Calculated properties

Compound  Symmetry  System  Functional  Remark  Result
Sr<sub>3</sub>Pu<sub>2</sub>O<sub>7</sub>  Cmc2<sub>1</sub>  -  r2SCAN+rVV10  the magnetic order is undecided  magnetic moment 0.67 μB per atom
Hf<sub>5</sub>Hg<sub>3</sub>N<sub>3</sub>  P3m1  -  r2SCAN  -  volume 16.1 Å³ per atom
Ca<sub>5</sub>MgHfO<sub>8</sub>  Immm  -  HSE06  -  computed least direct gap 5.80 eV; density 4.25 g/cm³; energy above competing phases 64 meV/atom
MgAlSbTe  Pca2<sub>1</sub>  -  DD-RSH-CAM with spin-orbit coupling  -  computed band gap 2.48 eV
Rb<sub>2</sub>KVSe<sub>3</sub>S(011) surface  Pnma  slab: large  the study of adsorption in HSE06 (starting from r2SCAN+rVV10's structures)  -  adsorption energy of H by HSE06 0.11 eV
IrSb  P6<sub>3</sub>/mmc  -  r2SCAN  -  volume 19.6 Å³ per atom
InGa<sub>5</sub>(OH)<sub>6</sub>F<sub>12</sub>  P-3  -  r2SCAN  -  formation energy -2.19 eV per atom
Cs4Mg3GeI12  R-3m  (10-11) surface  r2SCAN+rVV10  -  surface energy 0.19 J/m²
Sc<sub>3</sub>Ti<sub>4</sub>WTc<sub>4</sub>Ru<sub>4</sub>  Fm-3m  -  r2SCAN  -  density 8.90 g/cm³; cohesive energy 6.06 eV/atom; states at Fermi level 0.826 per eV per atom
NiHf<sub>11</sub>O<sub>24</sub>  P2  -  r2SCAN  -  bulk modulus 180 GPa
DyNi4As2  P42/mnm  -  r2SCAN  -  formation energy -0.66 eV per atom
BaBe<sub>13</sub>  Fm-3c  -  PBEsol  -  density 2.89 g/cm³; states at Fermi level 0.13 per eV per atom